First-principles data

LaAuO (R-3m); DFT (PBEsol); bulk modulus K 92 GPa
SrAl3Si (I4mm); hybrid DFT (HSE06); D(E) averaged from about 0.4 eV below to about 0.4 eV above EF 0.329 states/eV per atom